DFT results

Compound  Space group  Functional  Remark  Formation energy referenced to the R3m phases of In₅NP₂Sb₂ and In₅NAs₂Sb₂ [meV atom⁻¹]
AsIn₁₀N₂P₃Sb₄  #6  PBEsol  doubtful: the cell and its end members may not have kept one structure  0.267